Computed values

[B3LYP-D4/C-PCM] the third transition state in the aqueous cleavage of the Si-As bond of Si(OH)3-AsH2 (a cluster model of arsenic-doped silicon) by OH⁻, 3 further explicit waters, etchant at 1 mol/L, associative path; at this point: H transfer: r(Si–As_leaving) = 3.994 angstrom, magnitude of the imaginary frequency ν‡ = 1216 cm^-1